Simulation summary

When ferroelectric ZrO2 (space group Pca2_1) with yttrium on 12.5% of the cation sites filling contiguous a-normal cation layers in succession and compensated by vacancies on 3.12% of the oxygen sites (relaxed lattice, Zr28Y4O62 simulation cell) is calculated with DFT (LDA) (remark: not checked against measurements; the polar phase is strongly distorted), the Hill bulk modulus is 215 GPa and the Hill shear modulus is 93 GPa.
When Hf0.75Zr0.25O2 (polar orthorhombic Pca2₁) doped with Al on 12.5% of the cation sublattice and charge-balanced by vacancies on 3.12% of O sites (fully relaxed, single Hf21Zr7Al4O62 SQS) is calculated with hybrid DFT (HSE06) (remark: not checked against measurements; uncertain, as one strain is very soft), the Hill bulk modulus is 149 GPa and the Hill shear modulus is 68 GPa.
We ran r2SCAN+rVV10 on tetragonal HfO2 in P42/nmc with Sc at 6.25% of the cation sites, compensating O vacancies at 1.56% and non-compensating O vacancies at 3.12% of the O sites (fully relaxed, single Hf30Sc2O61 SQS) (remark: not checked against measurements; the tetragonal cell is distorted, and is tetragonal only on average) and found that its Hill bulk modulus is 201 GPa and its Hill shear modulus is 78 GPa.
When the polar Pca2₁ phase of HfO2 with 3.12 cat.% La and F on 1.56% of anion sites (fully relaxed, single Hf31LaO63F SQS) is calculated with DFT (r2SCAN) (remark: not checked against measurements), the Hill bulk modulus is 215 GPa and the Hill shear modulus is 113 GPa.
We ran r2SCAN+rVV10 on monoclinic (P21/c) ZrO2 with Y on 6.25% of the cation sites, Ce on 3.12% of the cation sites and compensating vacancies on 1.56% of the O sites (stress-free, one quasi-random Zr29Y2CeO63 cell) (remark: not checked against measurements) and found that its Hill bulk modulus is 167 GPa and its Hill shear modulus is 87 GPa.
When polar orthorhombic (Pca21) HfO2 with In on 12.5% of the cation sites and Ta on 12.5% of the cation sites (stress-free, one quasi-random Hf24In4Ta4O64 cell) is calculated with hybrid DFT (HSE06) (remark: not checked against measurements), the Hill bulk modulus is 188 GPa and the Hill shear modulus is 106 GPa.
When polar orthorhombic Hf0.5Zr0.5O2 (space group Pca2_1) with 6.25% of the cations replaced by Sc and 6.25% by Ta (fully relaxed, single Hf14Zr14Sc2Ta2O64 SQS) is calculated with DFT (r2SCAN) (remark: not checked against measurements), the Hill bulk modulus is 208 GPa and the Hill shear modulus is 111 GPa.
We ran r2SCAN+rVV10 on N-doped m-ZrO2 (P21/c), 6.25% of anion sites substituted, with 3.12% compensating O vacancies (relaxed lattice, Zr32O58N4 simulation cell) (remark: not checked against measurements) and found that its Hill bulk modulus is 208 GPa and its Hill shear modulus is 92 GPa.
When polar orthorhombic ZrO2 (Pca21) with clustered Ce dopants on 12.5% of the cation sites (relaxed lattice, Zr28Ce4O64 simulation cell) is calculated with r2SCAN+rVV10 (remark: not checked against measurements), the Hill bulk modulus is 207 GPa and the Hill shear modulus is 99 GPa.
We ran DFT-PBEsol on ferroelectric HfO2 (space group Pca2_1) with aluminum on 12.5% of the cation sites filling contiguous a-normal cation layers in succession and compensated by vacancies on 3.12% of the oxygen sites (relaxed lattice, Hf28Al4O62 simulation cell) (remark: not checked against measurements; uncertain, as one strain is very soft) and found that its Hill bulk modulus is 171 GPa and its Hill shear modulus is 83 GPa.
When Pca2_1 ZrO2:(La,Gd) with 3.12% La and 3.12% Gd on the cation sublattice and 1.56% charge-compensating V_O on the O sublattice (fully relaxed, single Zr30LaGdO63 SQS) is calculated with hybrid DFT (HSE06) (remark: not checked against measurements), the Hill bulk modulus is 196 GPa and the Hill shear modulus is 99 GPa.
We ran hybrid DFT (HSE06) on polar orthorhombic (Pca21) Hf0.5Zr0.5O2 with Al on 3.12% of the cation sites, Ga on 3.12% of the cation sites and compensating vacancies on 1.56% of the O sites (stress-free, one quasi-random Hf15Zr15AlGaO63 cell) (remark: not checked against measurements) and found that its Hill bulk modulus is 195 GPa and its Hill shear modulus is 91 GPa.